First-principles data

VNiGa (I4mm), (110) surface, 11.3 Å film
functional: DFT (PBEsol)
work function: 4.50 eV

Ni₂Mo, slab model of the (001) surface, about 11 Å thick, with Co for the outermost Ni
functional: DFT (PBEsol)
density of states within about 0.2 eV of the Fermi level: 1.300 states/eV per atom
spin polarisation near the Fermi level: -20.81 %
largest spin moment on one atom: 0.848 μB

GaIn₃Se₃S (Pmc2₁, no. 26), atomically thin sheet, 2 layers
functional: DFT (LDA)
electron affinity: 4.92 eV

Tl₃La₅ (I4/mcm, no. 140)
functional: DFT (r2SCAN)
density of states within about 0.4 eV of the Fermi level: 0.971 states/eV per atom